Simulation summary

C2 Hf1 Y1 [R-3m, #166] / GGA-PBE / magnetic moment per atom 0.00 μ_B/atom
Bi2CdSe4 [C2/m] / r2SCAN+rVV10 / magnetic moment per atom 0.00 μ_B/atom
Cs2 Li1 Na1 Se4 [I-42m, #121] / r²SCAN / magnetic moment per atom 0.00 μ_B/atom
FeCo2Ni [I-4] / r²SCAN / magnetic moment per atom 1.80 μ_B/atom
D019 VCo3 / GGA-PBE / magnetic moment per atom 0.00 μ_B/atom
Mn1 Nd1 Si1 [P4/nmm, #129] / r²SCAN (remark: 4f moments left out) / magnetic moment per atom 0.00 μ_B/atom
Cl13 Cu2 Rb3 Sn2 [Pmm2, #25] / r2SCAN+rVV10 / magnetic moment per atom 0.00 μ_B/atom
As2 K1 Pt2 [P4/nmm, #129] / r²SCAN / magnetic moment per atom 0.00 μ_B/atom
Be9 O10 Sr1 [P3, #143] / r²SCAN / magnetic moment per atom 0.00 μ_B/atom
Ni1 Os3 Si4 [R3, #146] / r²SCAN / magnetic moment per atom 0.00 μ_B/atom
VMoF6 [R-3] / r2SCAN+rVV10 / magnetic moment per atom 0.62 μ_B/atom
Li1 O8 V5 [R-3m, #166] / r²SCAN / magnetic moment per atom 0.00 μ_B/atom
Li1 Si1 [P4/mmm, #123] / r²SCAN / magnetic moment per atom 0.00 μ_B/atom
AlPO4 [C2] / r²SCAN / magnetic moment per atom 0.00 μ_B/atom
delta-AgV2O5 / r²SCAN / magnetic moment per atom 0.12 μ_B/atom
Cu2 Ge2 Sr1 [I4/mmm, #139] / r²SCAN / magnetic moment per atom 0.00 μ_B/atom
LiCaN [Pnma] / r2SCAN+rVV10 / magnetic moment per atom 0.00 μ_B/atom
TlVF3 [Pm-3m] / r2SCAN+U / magnetic moment per atom 0.00 μ_B/atom
CoSnC4O4Cl3 [R3] / r2SCAN+rVV10 / magnetic moment per atom 0.00 μ_B/atom
Ge1 Ni3 Zr2 [P6_3/mmc, #194] / r²SCAN / magnetic moment per atom 0.00 μ_B/atom
Dy1 H1 O2 [P-42_1m, #113] / r²SCAN (remark: 4f moments left out) / magnetic moment per atom 0.00 μ_B/atom
FeVO4-II / r2SCAN+U / magnetic moment per atom 0.00 μ_B/atom
Bi1 Ca2 O6 Tl1 [P2_1/c, #14] / r²SCAN / magnetic moment per atom 0.00 μ_B/atom
As2Te2S [C2] / rev-vdW-DF2 / magnetic moment per atom 0.00 μ_B/atom